Q: What does HSE06 give for Na3VSe4 (R3c)?
A: The computed bandgap energy is 1.47 eV.

Task: estimate the r²SCAN result for Al$_{2}$Ir$_{2}$Zr$_{3}$Dy$_{5}$ (F$\bar{4}$3m, no. 216).
Answer: average volume per atom 23.6 Å3/atom

Q: What does r²SCAN give for the (201) CaSr$_{2}$Li$_{4}$Si$_{2}$N$_{6}$ surface (C2/m, no. 12)?
A: The surface energy per unit area is 0.58 J/m2.

Q: What does r²SCAN+D4 give for Ta3S2 (I4/mmm)?
A: The density is 11.46 g/cm3, the energy relative to competing phases is 144 meV/atom and the Fermi-level density of states is 0.35 per eV per atom.

Task: estimate the r²SCAN result for the (30$\bar{1}$) Sn$_{3}$Cu$_{3}$Ir$_{4}$Zr$_{4}$Sc$_{3}$Sb$_{4}$ surface (C2, no. 5).
Answer: surface energy per unit area 1.64 J/m2

Q: What does r²SCAN+rVV10 give for the (010) Cd$_{3}$K$_{2}$Te$_{4}$ surface (Pm, no. 6)?
A: The surface energy per unit area is 0.38 J/m2.

Task: estimate the HSE06 result for Mg$_{2}$SbI (I$\bar{4}$2d, no. 122).
Answer: computed E$_{g}$ (direct) 2.44 eV and computed energy gap including spin-orbit interaction 2.21 eV

Q: What does r²SCAN+U+rVV10 give for W$_{6}$NiLa$_{6}$CaBa$_{6}$LiO$_{36}$ (P1, no. 1)?
A: The formation energy is -3.03 eV atom⁻¹.